CeOs4P12 (space group Im-3) by DFT (PBE) -> spin magnetic moment of Ce 0.00 μB
orthorhombic cerium monosilicide (CeSi) (space group No. 62) by r2SCAN+D3 -> spin magnetic moment of Ce 1.06 μB
tetragonal CeRu2Si2 (space group No. 139) by BLYP -> spin magnetic moment of Ce 0.74 μB
filled skutterudite CeFe4P12 (space group No. 204) by LAK -> spin magnetic moment of Ce 0.64 μB